Computed values

| formula | symmetry | case | theory | result |
|---|---|---|---|---|
| Ba₂NiCl₄I₂ | I4/mmm | - | PBEsol | maximum local spin moment 1.377 Bohr magnetons; hole conductivity effective mass (directional harmonic mean) 0.807 m₀ |
| t-LaNbO₄ | - | +2% (001) biaxial strain | PET-OMAD-S (machine-learned potential) | strain energy 6.348 meV atom⁻¹; average in-plane stress (tensile positive) 3.307 GPa |
| NbO2 | Fm-3m | at 6 GPa | rSCAN | electronic density of states near the Fermi level (within about 0.2 eV) 1.168 states/eV per atom; average Fermi velocity 1.878 10⁵ m/s |
| rutile ZnF₂ | P4₂/mnm | - | PBEsol | lowest zone-center optical phonon frequency (negative if imaginary) 56.03 cm^-1 |